DFT results

Calculations on half-Heusler YPdSb (space group F-43m, No. 216) with HSE06 + SOC yield a undoped Seebeck coefficient (300 K) of 207 μV/K, a undoped Seebeck coefficient (600 K) of 71 μV/K and a undoped Seebeck coefficient (900 K) of 31 μV/K.

Calculations on holes in Cd2TeS (space group P-4m2) with HSE06 + SOC yield a Seebeck coefficient at 900 K (doping 1e+18 per cm³) of 638 μV/K, a Seebeck coefficient at 900 K (doping 1e+19 per cm³) of 444 μV/K, a Seebeck coefficient at 900 K (doping 1e+20 per cm³) of 270 μV/K and a Seebeck coefficient at 900 K (doping 1e+21 per cm³) of 146 μV/K.

With r2SCAN+U, we obtain for Sr2FeUO6 (space group P2_1/c, No. 14) a highest phonon frequency of 713 cm-1, a mean phonon frequency of 278 cm-1, a Debye temperature of the mean phonon frequency of 533 K, a widest phonon gap of 24 cm-1, a zero point energy of 51.6 meV/atom and an isochoric specific heat at 298 K of 0.371 J/(g K).

Calculations on NiAs-type niobium monosulfide with r2SCAN meta-GGA (remark: has imaginary modes; without LO-TO splitting) yield a highest zone-center phonon of 379 cm-1.

Calculations on LaWO4Cl (space group Pnma, No. 62) with HSE06 hybrid DFT yield an electronic permittivity of 3.85, a refractive index of 1.96, a birefringence of 0.037, a reflectance below the gap of 0.106 and an electronic polarisability of 13.0 Å³ per formula unit.

Calculations on Ba2HfTe2S2 (space group I4/mmm, No. 139) with r2SCAN+rVV10 yield a highest phonon frequency of 431 cm-1, a highest longitudinal phonon frequency at gamma of 377 cm-1, a mean phonon frequency of 128 cm-1, a Debye temperature of the mean phonon frequency of 245 K, a widest phonon gap of 96 cm-1 and a zero point energy of 23.7 meV/atom.

Calculations on Sr3Al2Sn2 (space group Immm, No. 71) with r2SCAN meta-GGA yield a resistivity at 300 K of 78.0 μΩ cm.

With r2SCAN meta-GGA, we obtain for ZnPt3O6 (space group Cmmm, No. 65) a rms displacement along one axis at 298 K (Zn) of 0.091 Å, a rms displacement along one axis at 298 K (Pt) of 0.051 Å and a rms displacement along one axis at 298 K (O) of 0.068 Å.